Q: What does rev-vdW-DF2 give for solid Fe(C8H7F3NOS)2 (C8H7F3NOS has SMILES Cc1nc(C=C([O-])C(F)(F)F)sc1C) (C2/c phase, molecular solid, 4 formula units in each primitive cell) (remark: this method missed its lab check on differences between like compounds; melting and decomposition are ignored; this method overstates metal-organics' vapor pressures, on average over tenfold; this functional's sublimation energies depend on the pseudopotentials)?
A: The log10 of the vapor pressure in Pa (25 °C) is -8.2, the log10 of the vapor pressure in Pa (150 °C) is -0.1, the log10 of the vapor pressure in Pa (200 °C) is 1.9, the log10 of the vapor pressure in Pa (250 °C) is 3.5 and the sublimation temperature at a vapor pressure of 1 Torr is 479 K.

Q: What does optB88-vdW//rev-vdW-DF2 give for the reaction Rh(EtCp)(cod)* + O* → Rh(cyclo[C(CHCH3)CHCHCHCH])(cod)* + OH* on Rh(111) precovered with 7.6 O per nm² (1.57 nm² cell, cod: 1,5-cyclooctadiene) (remark: the same calculation in rev-vdW-DF2 missed its lab check on clean surfaces' barriers; includes a transfer of charge that depends on the cell, and is probably overstated; the layer has a lower arrangement that the search missed; the search may have missed a lower arrangement of the layer; a lower minimum lies just before the saddle)?
A: The activation barrier from the separately adsorbed reactants is 0.77 eV.

Q: What does rev-vdW-DF2 give for Hf(HN(CH3)2)(N(CH3)2)Cp(NH) adsorbed on Hf/N-terminated HfN(100) (remark: this method missed its lab check; some starts fell apart, so it may be short-lived)?
A: The formation energy (against Hf(s), CH4(g), NH3(g) and H2(g)) is 4.71 eV.

Task: estimate the DD-PBE0 on HSE06 geometries result for a complex of F replacing O and a F interstitial defect (F_{O}–F_{i}) in monoclinic zirconium dioxide (charge -1, spin 1/2, on the O site with 3 Zr at a mean 2.09 Å, about C1 symmetry, nucleus: Zr with 7 O at 2.05 to 2.21 Å, 4.08 Å from the atom with the most spin) (remark: hardly checked against measurements for such a metal; the orbital term is left out, and may be large; the isotropic part lacks core polarization).
Answer: axial ⁹¹Zr hyperfine coupling b (A∥ = a + 2b) 0.58 MHz

Q: What does DFT-PBEsol give for randomly distributed Ag_Ru substitutional defects in ruthenium aluminide (Pm-3m) (2.8 defects per 100 lattice sites, i.e. 6% of the Ru sublattice)?
A: The density of states at the Fermi level is 0.74 states/(eV atom).

Task: estimate the DFT-r2SCAN result for an O vacancy near the interface of HfO2/SiO2 on Si(001) (model 2) (1.1 Å into the amorphous HfO2 from interface 3, the second interface of SiO2 with HfO2, at a site bonded to 2 Hf + 1 Si) (remark: one site in one model; one charge is only metastable; includes a wider rearrangement of the stack; not converged with the cell's size; a lower structure may be missing; the same calculation in HSE06 missed its lab check).
Answer: transition level above valence band of Si (+2/+1) 1.34 eV

Q: What does PBEsol ΔSCF on r2SCAN geometries give for a complex of C replacing O and Ti replacing Hf (C_{O}–Ti_{Hf}) in monoclinic hafnia (charge -2, on the O site with 4 Hf at 2.14 to 2.25 Å, atom: Ti with 1 C at 1.91 Å and 6 O at 2.00 to 2.44 Å, part of the defect) (remark: such values missed their lab check, which had only other elements)?
A: The core-level Ti 2p binding-energy shift (relative to Ti on Hf's site at charge 0) is -2.24 eV.

Task: estimate the RPBE on r2SCAN geometries result for solute La atoms in tantalum nitride (P-6m2) (chemical potentials bounded by the elemental phases or spontaneous vacancy formation, competing compounds not considered) (remark: the same calculation in r2SCAN missed its lab check; a structure wasn't relaxed in its final electronic state; may not be converged with the cell's size; this route is in doubt).
Answer: equilibrium activation energy of diffusion by Ta vacancies, from its most stable site (Ta-rich) 5.27 eV and equilibrium activation energy of diffusion by Ta vacancies, from its most stable site (N-rich) 3.38 eV